Simulation summary

PBE0@PBE run on h-MgO, P = 12 GPa finished: calculated band gap = 6.16 eV [measured: MgO (rocksalt, Fm-3m) at ambient pressure: band gap = 7.77 eV (300 K)]
GGA-PBEsol run on ordered HgSe₀.₅Te₀.₅ (space group R3̄m) finished: calculated band gap = 0.00 eV